| crystal | system | method | remark | result |
|---|---|---|---|---|
| diffusion of subsurface N toward the Al/Sc-terminated Al3Sc(111) surface | 4 N adatoms per cell (4.6 nm⁻²), the most weakly bound one resurfacing from its preferred site at most 2.15 Å deep to its preferred surface site while the rest remain adsorbed | rev-vdW-DF2 | not checked against measurements | effective barrier for the overall process, ZPE not included 0.72 eV; ZPE correction to the activation energy -0.02 eV; preexponential factor A at 300 °C 7.8e+12 s⁻¹ |
| near-surface outward diffusion of atomic O in the Si-terminated CoSi2(111) slab | oxygen at 2.0 atoms per nm², moving from its lowest energy minimum at depths of 2.58 to 5.16 Å to its lowest at depths up to 2.58 Å | BEEF-vdW on rescaled rev-vdW-DF2 geometries | not checked against measurements; the thin clean slab is slightly more stable with its upper planes slid | effective barrier for the overall process, ZPE not included 0.92 eV |
| diffusion of O toward the bulk at the Al-terminated θ-CuAl2(001) surface | 9.6 at./nm² of adsorbed O (7 per simulation cell), weakest-bound atom migrating from the shallower (≤ 2.15 Å) to the deeper (2.15–5 Å) subsurface region, most stable site in each, others as surface spectators | rev-vdW-DF2 | not checked against measurements; the layer reconstructs the surface, and other reconstructions may be lower; a host atom moved far off its site; a whole plane shifted sideways, so it may depend on the slab's size | effective barrier for the overall process, ZPE not included 1.22 eV; ZPE correction to the activation energy -0.02 eV; preexponential factor A at 300 °C 6.3e+12 s⁻¹ |
| C ingress at the Si-terminated (111) face of NiSi2 | 2.0 × 10¹⁴ C atoms/cm², migration from the most favorable site no deeper than 2.58 Å to the most favorable one 2.58–5.16 Å deep | RPBE on rescaled rev-vdW-DF2 geometries | not checked against measurements | effective barrier for the overall process, ZPE not included 0.91 eV |
| H diffusing outward at the Ir(100) surface | H coverage 1.7 nm⁻², lowest-energy subsurface site (depth ≤ 2.15 Å) → lowest-energy adsorption site | RPBE on rescaled rev-vdW-DF2 geometries | the real surface reconstructs, unlike this one | effective barrier for the overall process, ZPE not included 0.24 eV |
| inward transport of atomic carbon at the silicon-terminated (112) facet of WSi2 in its tetragonal form | 1.2 carbon atoms nm⁻², surface to subsurface (depth ≤ 2.15 Å), most stable site in each region | RPBE on rescaled rev-vdW-DF2 geometries | not checked against measurements; a lower route may have been missed | effective barrier for the overall process, ZPE not included 1.27 eV |
| H ingress at the Si-terminated (011) face of IrSi | axes b < a < c, the most weakly bound atom of an adsorbed layer of 10.2 H atoms/nm² (8 per cell), with the others left on the surface, from its most stable site up to 2.15 Å deep to that 2.15 to 4.3 Å deep | RPBE on rescaled rev-vdW-DF2 geometries | not checked against measurements; a whole plane shifted sideways, so it may depend on the slab's size | effective barrier for the overall process, ZPE not included 0.44 eV |
| chlorinated (-111)-oriented slab of monoclinic HfO2 with 9.2 × 10¹⁴ chlorine atoms per cm² | ligand transfer Cl* + Zn(C2H5)2 → C2H5* + ZnCl(C2H5), which hands C2H5 to a top Hf atom (originally bonded to 4 O and 3 Cl), 1.31 nm² surface cell | ωB97M-V//r2SCAN+rVV10 | r2SCAN+rVV10 missed its lab check on barriers; a lower path may exist; includes the strain of a crowded layer; the product has a lower form; the products lie above the transition state; the saddle covers only part of the step | overall barrier height with desorption, max(Ej − Ei) for state j after state i 1.54 eV |
| migration of the O atom deeper into Cu at its (111) surface | 2.0 oxygen atoms nm⁻², surface to subsurface (depth ≤ 2.15 Å), most stable site in each region | RPBE on rescaled rev-vdW-DF2 geometries | - | effective barrier for the overall process, ZPE not included 1.45 eV |
| α-cristobalite SiO2(101) with 4.9 single silanols per nm² | reaction O-HfI3* + H → O-HfI2* + HI (ligand's removal by a hydrogen atom; following O-H* + HfI4 → O-HfI3* + HI; the grafted Hf is bonded to one O and one OH of the surface), 1.63 nm² cell | rev-vdW-DF2//r2SCAN+rVV10 | not checked against measurements; no saddle was found | overall kinetic barrier for reaction and desorption (largest cumulative climb between any state and a later one) 0.76 eV |
| C diffusing outward at the Ru(0001) surface | carbon at 1.7 atoms per nm², moving from its lowest energy minimum at depths of 2.15 to 4.3 Å to its lowest at depths up to 2.15 Å | RPBE on rescaled rev-vdW-DF2 geometries | - | effective barrier for the overall process, ZPE not included 1.87 eV |
| diffusion of subsurface O toward the Ni/Si-terminated NiSi(111) surface | axes b < a < c, the most weakly bound atom of an adsorbed layer of 5.2 O atoms/nm² (4 per cell), with the others left on the surface, from its most stable site 2.15 to 4.3 Å deep to that up to 2.15 Å deep | BEEF-vdW on rescaled rev-vdW-DF2 geometries | not checked against measurements; the layer reconstructs the surface, and other reconstructions may be lower; a lower route may have been missed | effective barrier for the overall process, ZPE not included 0.95 eV |